Computed values

rutile GeO2 (space group P42/mnm), As on Ge's site next to Ga on Ge's site, charge 0 / r2SCAN (remark: such values missed their lab check) / initial-state Ge 2p binding-energy shift from the perfect crystal (one atom 4.3 Å from the defect's centre, the lower in value of 2 sorts there): -0.27 eV / initial-state Ge 2p binding-energy shift from the perfect crystal (one atom 4.3 Å from the defect's centre, the higher in value of 2 sorts there): 0.21 eV